Computed values

compound & system & functional & remark & stable charge across the gap of Si0.5Ge0.5 [e] \\
\hline
an O vacancy near the interface of SiO2 on relaxed Si0.5Ge0.5(001) & 3.1 Å into the amorphous SiO2 from interface 1, at a site bonded to 2 Si & TASK & one site in one model; shallow levels aren't counted & 0.00 \\